r2SCAN+rVV10 predicts that the W/o-HfO2/W stack in short circuit ((001)-oriented Pca2_1 film, (110)-oriented metal) (8 cation planes thick, bcc W strained to fit the film, abrupt single-domain model, polarization counted from cubic fluorite, with 1/2 O removed for each outermost cation at its top interface, polarized away from the top interface) (remark: not checked against measurements) has an out-of-plane zero-field polarization of the structure at the film center, relative to cubic fluorite of 58.7 μC/cm2, an electric displacement field at the center of the film of 60.0 μC/cm2, an out-of-plane strain at the film center relative to bulk with the same in-plane lattice parameters of -0.2 % and an average out-of-plane polar cation–anion displacement in the bulk of 0.29 Å.
r2SCAN+rVV10 gives a shorted capacitor of polar (Pca21) HfO2 (001) between Mo(110) electrodes (8 cation planes thick, bcc Mo strained to fit the film, abrupt single-domain model, polarization counted from cubic fluorite, with 1/2 O added and 1/2 H added for each outermost cation at its top interface, polarized away from the top interface) (remark: not checked against measurements) an out-of-plane zero-field polarization of the structure at the film center, relative to cubic fluorite of 57.1 μC/cm2, an electric displacement field at the center of the film of 58.1 μC/cm2, an out-of-plane strain at the film center relative to bulk with the same in-plane lattice parameters of -0.2 % and an average out-of-plane polar cation–anion displacement in the bulk of 0.29 Å.
r2SCAN+rVV10 gives a shorted capacitor of wurtzite Al0.67Sc0.33N (0001) between Ti-ended TiN(111) electrodes (8 cation planes thick, ordered alloy with zigzag chains of the rarer cation, rock-salt TiN strained to fit the film, abrupt single-domain model, with Mo in place of the metal of the electrode's first plane at its top interface, polarized away from the top interface) (remark: not checked against measurements; the electrode is strained by up to 5.6%; an electrode reconstructed) a zero-field out-of-plane polarisation of the structure at the film centre, referenced to the layered hexagonal structure of 111.0 μC/cm2, an electric displacement field at the center of the film of 113.4 μC/cm2 and an out-of-plane strain at the film center relative to bulk with the same in-plane lattice parameters of 0.7 %.
r2SCAN+rVV10 predicts that the Ru/o-Hf0.5Zr0.5O2/Ru stack in short circuit ((111)-oriented Pca2_1 film, (0001)-oriented metal) (6 cation planes thick, ordered alloy, hcp Ru strained to fit the film, abrupt single-domain model, polarization counted from cubic fluorite, with Zr in place of all the outermost cations at its top interface, polarized away from the top interface) (remark: not checked against measurements) has an out-of-plane zero-field polarization of the structure at the film center, relative to cubic fluorite of 34.8 μC/cm2, an electric displacement field at the center of the film of 35.5 μC/cm2, an out-of-plane strain at the film center relative to bulk with the same in-plane lattice parameters of 0.0 % and an average out-of-plane polar cation–anion displacement in the bulk of 0.17 Å.
r2SCAN+rVV10 predicts that the Ru/o-HfO2/Ru stack in short circuit ((111)-oriented Pca2_1 film, (0001)-oriented metal) (6 cation planes thick, hcp Ru strained to fit the film, abrupt single-domain model, polarization counted from cubic fluorite, with 1/2 O added for each outermost cation at its top interface, polarized away from the top interface) (remark: not checked against measurements) has an out-of-plane zero-field polarization of the structure at the film center, relative to cubic fluorite of 28.4 μC/cm2, an electric displacement field at the center of the film of 27.4 μC/cm2, an out-of-plane strain at the film center relative to bulk with the same in-plane lattice parameters of 0.1 % and an average out-of-plane polar cation–anion displacement in the bulk of 0.17 Å.
r2SCAN+rVV10 gives a shorted capacitor of polar (Pca21) Hf0.5Zr0.5O2 (001) on Ti-ended TiN(111) and under Ta(110) (8 cation planes thick, ordered alloy, rock-salt TiN and bcc Ta strained to fit the film, abrupt single-domain model, polarization counted from cubic fluorite, polarized away from the top interface) (remark: not checked against measurements; the film became distorted at an interface) an out-of-plane zero-field polarization of the structure at the film center, relative to cubic fluorite of 48.7 μC/cm2, an electric displacement field at the center of the film of 46.9 μC/cm2, an out-of-plane strain at the film center relative to bulk with the same in-plane lattice parameters of 0.2 % and an average out-of-plane polar cation–anion displacement in the bulk of 0.29 Å.
r2SCAN+rVV10 predicts that a shorted capacitor of wurtzite Al0.86B0.14N (0001) between W(111) electrodes (8 cation planes thick, ordered alloy with zigzag chains of the rarer cation, bcc W strained to fit the film, abrupt single-domain model) (remark: not checked against measurements) has a zero-field out-of-plane polarisation of the structure at the film centre, referenced to the layered hexagonal structure of 136.6 μC/cm2, an electric displacement field at the center of the film of 134.7 μC/cm2, an out-of-plane strain at the film center relative to bulk with the same in-plane lattice parameters of 0.0 % and an average out-of-plane polar cation–anion displacement in the bulk of 0.56 Å.
r2SCAN+rVV10 predicts that a shorted capacitor of wurtzite AlN (0001) between Pt(111) electrodes (8 cation planes thick, fcc Pt strained to fit the film, abrupt single-domain model, with 1/3 H added for each outermost cation at its top interface, polarized toward the top interface) (remark: not checked against measurements; an electrode reconstructed) has a zero-field out-of-plane polarisation of the structure at the film centre, referenced to the layered hexagonal structure of 135.0 μC/cm2, an electric displacement field at the center of the film of 134.7 μC/cm2 and an out-of-plane strain at the film center relative to bulk with the same in-plane lattice parameters of 0.1 %.